| crystal | space group | case | theory | result |
|---|---|---|---|---|
| BiSb$_5$Se$_4$S$_2$Te$_3$ | P1 | - | r2SCAN+D3(BJ) | effective mass of electrons 0.14 mₑ |
| In7AlAs8 | Pmm2 | neutral In vacancy (site 4 of 5), 32-atom cell | HSE | theoretical largest energy gap near the Fermi level 0.458 eV; theoretical HOMO-LUMO energy gap ΔE$_{HL}$ 0.000 eV |
| Tl2O | R-3m | sheet, 4 layers | rev-vdW-DF2 | energy of cleavage 0.30 J/m^2 |
| YAuSi(10$\bar{1}$0) surface | P$\bar{6}$2m | 12.0 Å thick | LDA | theoretical band-gap energy 0.00 eV |